Compound	Symmetry	Case	Functional	Remark	Result	measured
Pd3In	Pm-3m	-	PBEsol	not checked against measurements	e-ph coupling constant 0.251; transport e-ph coupling strength λtr 0.256; logarithmic mean phonon energy, ω_log 10.8 meV	-
C15 ZrMo2	Fd-3m	-	RPBE	not checked against measurements	e-ph coupling constant 0.282; transport e-ph coupling strength λtr 0.290; logarithmic mean phonon energy, ω_log 18.2 meV	-
Ru2B3	P63/mmc	-	r2SCAN	not checked against measurements	e-ph coupling constant 0.131; λtr along the a axis 0.124; transport electron-phonon coupling strength λtr for current along c 0.173; logarithmic mean phonon energy, ω_log 36.5 meV	-
D022 VNi3	I4/mmm	-	r2SCAN	not checked against measurements	e-ph coupling constant 0.189; λtr along the a axis 0.205; transport electron-phonon coupling strength λtr for current along c 0.188; logarithmic mean phonon energy, ω_log 24.9 meV	-
fluorite-type AuGa2	-	-	RPBE	not checked against measurements	e-ph coupling constant 0.610; transport e-ph coupling strength λtr 0.547; logarithmic mean phonon energy, ω_log 8.52 meV	electron–phonon coupling constant 0.442 (fluorite, single crystal, by McMillan's formula, from measured Tc, assuming mu* = 0.1)
D022 Al3V	I4/mmm	D0_22 structure	r2SCAN	not checked against measurements	e-ph coupling constant 0.0865; λtr along the a axis 0.0859; transport electron-phonon coupling strength λtr for current along c 0.0966; logarithmic mean phonon energy, ω_log 35.8 meV	-
B20 PtAl	-	-	RPBE	not checked against measurements	e-ph coupling constant 0.208; transport e-ph coupling strength λtr 0.226; logarithmic mean phonon energy, ω_log 15.9 meV	-
Heusler Pd2ScAl	-	-	r2SCAN	not checked against measurements; the phonons aren't converged; the lattice has imaginary phonons at 295 K in one or more functionals	e-ph coupling constant 0.561; transport e-ph coupling strength λtr 0.750; logarithmic mean phonon energy, ω_log 8.62 meV	-